Computed values

We ran r2SCAN+U on monoclinic Mn2O3(OH) in Pm and found that its shear elastic modulus is 93 GPa and its modulus of elasticity in tension is 229 GPa. When MnRhAl2 in I4/mmm is calculated with DFT (PBEsol), the largest atom-resolved magnetic moment is 2.44 μ_B, the saturation magnetization is 0.00 T, the magnitude of the spin polarisation of the Fermi-level density of states is 0.00 % and the energy of the lowest non-ferromagnetic order relative to the ferromagnetic state is -49 meV per magnetic atom.